formula  symmetry  system  experiment  theory  remark  result
TaFeC(110) slab  P4/mmm  -  -  r2SCAN  -  vacuum work function 4.38 eV
Ni2NbSi  P21  -  -  r2SCAN  -  cell volume per atom 12.4 A^3/atom
Rh2SiSe5  R-3m  -  -  r2SCAN+rVV10  -  formation enthalpy -0.36 eV/atom
Mg3GeO5  C2/m  -  -  r2SCAN  -  formation enthalpy -2.61 eV/atom
manganese dibromide (MnBr2)  P-3  -  MnBr2 (CdI2 type, P-3m1): density 4.385 g/cm³ (298 K, pycnometry in toluene)  r2SCAN+U+rVV10  -  density ρ 4.49 g/cm^3; ΔE vs. competing phases 19 meV/atom
MoNi2Cu  I4/mmm  -  -  r2SCAN  -  formation enthalpy 0.10 eV/atom
Al2HfS5  Cmc21  -  -  r2SCAN+rVV10  -  cell volume per atom 22.0 A^3/atom
Ba2Ca3O5  P3  -  -  r2SCAN  -  formation enthalpy -2.96 eV/atom
Mg17Ni8Ga9O17  P4/mmm  -  -  r2SCAN  -  magnetic moment 0.00 μB per atom
Cu2MgSiTeSe3  Cm  -  -  HSE06  -  computed electronic band gap 1.78 eV
Cu7Fe10TcO24  C2/m  -  -  r2SCAN  -  cell volume per atom 10.6 A^3/atom
Sr3La2As4  P41212  -  -  r2SCAN  -  cell volume per atom 29.8 A^3/atom
CrRuTe3  P-31c  -  -  r2SCAN+rVV10  -  magnetic moment 0.00 μB per atom
NiB2O4  C2/c  -  -  r2SCAN+DMFT at 600 K, paramagnetic  -  largest equal-time local moment along one axis in DMFT 1.92 Bohr magnetons; largest dynamically screened local magnetic moment along a single axis in the paramagnetic phase (DMFT) 1.89 Bohr magnetons; E_g (DMFT, paramagnetic) 6.0 eV
NdInVN3  Cmcm  -  -  r2SCAN  4f moments left out  magnetic moment 0.00 μB per atom
Cs15Bi(PO4)4Se4  P1  (01-1) surface  -  r2SCAN  may be polar  surface energy σ 0.19 J m-2
Co6Al19  C2/m  -  -  r2SCAN  -  density ρ 4.06 g/cm^3; ΔE vs. competing phases 9 meV/atom; cohesive energy 4.21 eV/atom; DOS at the Fermi level 0.27 per eV per atom
alpha-gallia  R-3c  -  band gap 5.1 eV (α, corundum)  r2SCANh  -  computed electronic band gap 4.57 eV
BiNbO5  P2  -  -  r2SCAN+rVV10  -  density ρ 6.22 g/cm^3; ΔE vs. competing phases 38 meV/atom; cohesive energy 5.36 eV/atom
BiAuO(SO4)  Pbca  -  -  r2SCAN+rVV10  -  density ρ 6.85 g/cm^3; ΔE vs. competing phases 112 meV/atom; cohesive energy 4.12 eV/atom
TiVMn3Sn  P3m1  -  -  PBEsol  -  compression modulus 200 GPa
PdAs2S4  P21/c  -  -  r2SCAN+rVV10  -  density ρ 4.25 g/cm^3; ΔE vs. competing phases 41 meV/atom; cohesive energy 3.49 eV/atom
MnAuSi2  P4/nmm  -  -  r2SCAN  -  formation enthalpy -0.13 eV/atom
hafnium oxysulfide (HfOS)  P213  -  -  r2SCAN  -  shear modulus G 65 GPa; E 170 GPa
AgPtAuO2  Cmc21  -  -  r2SCAN  -  density ρ 13.04 g/cm^3; ΔE vs. competing phases 44 meV/atom; cohesive energy 3.90 eV/atom; DOS at the Fermi level 0.17 per eV per atom
CoPd11Si6  Amm2  -  -  r2SCAN  -  compression modulus 183 GPa
Y3AlH4  P4/mmm  -  -  r2SCAN  -  magnetic moment 0.00 μB per atom
Co3Ni2Pd2Cu5  P4/nmm  -  -  r2SCAN  -  density ρ 9.73 g/cm^3; cohesive energy 4.30 eV/atom; DOS at the Fermi level 0.537 per eV per atom
SrNi2O4  Pbcm  -  -  a learned potential, on a structure that the potential relaxed and DFT didn't  -  MLIP-relaxed volume (no DFT relaxation) 10.84 A^3/atom; MLIP formation energy (MLIP-relaxed structure, no DFT relaxation) -1.607 eV/atom; MLIP energy above competing phases (MLIP-relaxed structure, no DFT relaxation) 137 meV/atom
GaMoTe2  C2/m  -  -  r2SCAN+rVV10  -  cell volume per atom 32.6 A^3/atom
TiNb4Te2S6  P63/mmc  -  -  PBEsol  the magnetic order is undecided  magnetic moment 0.01 μB per atom
nitrogen dioxide (NO2)  Pnma  (101) surface plane  -  r2SCAN+rVV10  -  surface energy σ 0.11 J m-2